Computed values

compound; symmetry; case; method; remark; result
copper dialuminide; I4/mcm, no. 140; Re_Cu defect; PBEsol + defect scattering theory; not checked against measurements; Tr(Δρ_0)/(3c) (c → 0) 13.9 μΩ cm per at.%
amorphous InGaZnO4 quenched at 3 K/ps; -; "O atom (bonded to 1 In and 2 Ga; to 2 In and 2 Ga without the defect; 1.80 Å from the defect) at interstitial H (charge -1; as a hydroxyl; nearest metals Ga at 2.4 Å, Ga at 2.4 Å, In at 2.6 Å, In at 2.7 Å and In at 2.9 Å)"; LAK on r2SCAN geometries; "such values missed their lab check; a learned potential made the glass; metals trap two of the electrons, and in HSE06 such forms are almost never as stable as charge +1"; ¹⁷O quadrupole coupling C_Q (eQV_zz/h) 2.99 MHz
O-substituted monolayer MoS2 with 0.7 S atoms per nm² replaced; -; 1.40 nm² cell; r2SCAN+rVV10; -; "E_VBM − E_vac of the slab -6.13 eV; LUMO level of the slab relative to vacuum -4.50 eV"
amorphous HfO2 with a surface OH concentration of 6.7 per nm²; -; "reaction O-H* + O-Hf(NMe2)3* → (O)2Hf(NMe2)2* + HNMe2 (later ligand exchange; following O-H* + Hf(NMe2)4 → O-Hf(NMe2)3* + HNMe2; the grafted Hf is bonded to one O and one OH of the surface), 1.19 nm² cell"; r2SCAN+rVV10; "not checked against measurements; one patch of a glass that a learned potential made"; "reaction energy to the separated products -0.12 eV; energy of reaction to the separated products, best of the sites examined -0.18 eV; reaction energy to the adsorbed products, before desorption -0.80 eV; ΔE_des of the gaseous product 0.68 eV"
the gas-phase reaction GeMe3(NEtMe) → GeMe2(NEtMe) + Me; -; -; PBE0-D3(BJ); -; "bond dissociation energy at 298 K (as an enthalpy) 311.0 kJ mol⁻¹; ΔS_rxn at 298 K and 1 bar 164 J/(mol K)"
bare Mo(110) vs. amorphous Si3N4, NH2 and NH densities 4.3 and 4.3 nm⁻²; -; "initial uptake of dicarbonyl(methylcyclopentadienyl)(nitrosyl)molybdenum after the inhibitor acetylacetone (enol) (100 Pa; a layer with a one-molecule gap in each cell wherever it stays), precursor at 10 Pa"; transition-state theory on rev-vdW-DF2//r2SCAN+rVV10 (no better than guessing on published processes); "this method missed its lab check on sticking probabilities; first steps on ideal surfaces, not a film's selectivity; one patch of a glass that a learned potential made; the slab has a lower form; this approach missed its lab check on selectivity; uptake on Mo(110) may be too high"; "decadic logarithm of the uptake rate ratio r(Mo(110))/r(Si3N4) at 150 °C 12.9; decadic logarithm of the uptake rate ratio r(Mo(110))/r(Si3N4) at 250 °C 11.5; decadic logarithm of the uptake rate ratio r(Mo(110))/r(Si3N4) at 350 °C 10.5"
Si(100) (2×1) dimer surface, one OH and one H per dimer, OH on the same-side atom of successive dimers; -; "reaction O-H* + O-MoO2Cl* → (O)2MoO2* + HCl (later ligand exchange; following O-H* + MoO2Cl2 → O-MoO2Cl* + HCl; the grafted Mo is bonded to one O of the surface), 1.18 nm² cell"; HSE06-D3(BJ)//r2SCAN+rVV10; r2SCAN+rVV10 missed its lab check on barriers; "activation energy 0.91 eV; reverse barrier from the adsorbed products 0.40 eV"
perovskite SrTiO3 with 4 Ba for Sr in 8 formula units; -; one quasi-random cell, (001) film at 0% biaxial strain, space group Cc, pseudocubic axes a ≤ b, single domain at 0 K and fixed strain; r2SCAN+rVV10 with PBEsol's Born charges and ε∞; "this method missed its lab check; functionals disagree over twofold along one direction; for one orientation of the dopants; the cell is polar, so this may be a frozen ferroelectric's response; omits the quantum motion that keeps real SrTiO3 non-polar"; "static relative permittivity ε_r (lowest principal value) 60.1; middle eigenvalue of the static dielectric tensor 128; maximum principal static relative permittivity 136"
alpha-ThSi2-type calcium disilicide; -; r2SCAN structure; r2SCAN + Boltzmann transport with a constant mean free path; "this method missed its lab check; the bands' parts of the mean Hall coefficient nearly cancel, so unequal scattering could change even its sign"; "apparent charge-carrier density from the modulus of the mean Hall constant at 295 K 5.02 ×10²² cm⁻³; Hall mobility at 295 K normalized to a 1 nm mean free path 0.578 cm2/V·s"
MoSi2; I4/mmm; free-standing 0.56 nm diameter [100] nanowire, 6 atoms per repeat, as Mo2Si4; DFT (r2SCAN); -; "broken-bond fraction of the ideal bulk-truncated structure (bulk bonds ≤ 3.13 Å) 47 %; ratio of undercoordinated to total atoms N_uc/N_tot for the ideal bulk truncation 100 %"
gas-phase abstraction pathway from Zn(CH3)2 + CH3 to Zn(CH2)(CH3) + CH4; -; -; ωB97M-V//ωB97X-D3(BJ); this method missed its lab check on activation energies; activation enthalpy at 298 K relative to the separated reactants on the doublet surface 52.2 kJ mol⁻¹
Pca2_1 HfO2 (100) slab in vacuum (6 cation layers); -; polar axis c, 1×2 cell, bare, doped with 1 La for Hf and 1 interstitial H per 51 Å² cell, dopants in the outermost cation layer; r2SCAN+rVV10; "not checked against measurements; the doped film is only metastable"; "average ECN of La 3.8; mean La bond distance 2.316 Å; mean La Bader charge 2.19 e; min. La–H dist. 2.92 Å; change in bond vectors far from the dopant atoms (mean) 0.01 Å"